With r2SCAN with half a core hole, we obtain for an O atom (neighbours Zn at 1.96 Å (which has 4 O), In at 2.02 Å (5 O), In at 2.12 Å (6 O)) in amorphous phase of In-Ga-Zn-O with 4:1:1 cation stoichiometry (defect-free, quenched sample 2, 1 eV broadening, energy scale calibrated to ZnO's measured peak) (remark: such values missed their lab check; a learned potential made the glass) a rising-edge energy at 0.25 Mb in the O K-edge absorption spectrum of 531.28 eV, a center of mass of the O K-edge XAS spectrum between 528 and 548 eV of 538.51 eV, a X-ray absorption peak energy Ep (O K edge, 1st of 3 peaks) of 533.3 eV, an O K-edge NEXAFS peak energy (2nd peak out of 3) of 538.3 eV and an E_peak (O K-edge absorption, peak 3 of 3) of 540.9 eV.

With r2SCAN with half a core hole, we obtain for an O atom (neighbours In at 2.12 Å (which has 5 O), In at 2.17 Å (6 O), In at 2.17 Å (5 O)) in amorphous In-Ga-O with In:Ga = 3:1 (defect-free, quenched sample 3, 1 eV broadening, energy scale calibrated to ZnO's measured peak) (remark: such values missed their lab check; a learned potential made the glass) a rising-edge energy at 0.25 Mb in the O K-edge absorption spectrum of 531.25 eV, a center of mass of the O K-edge XAS spectrum between 528 and 548 eV of 538.01 eV, a X-ray absorption peak energy Ep (O K edge, 1st of 4 peaks) of 533.1 eV, an O K-edge NEXAFS peak energy (2nd peak out of 4) of 535.6 eV, an E_peak (O K-edge absorption, peak 3 of 4) of 539.7 eV and an oxygen K-edge absorption peak energy (4th of 4 peaks) of 545.8 eV.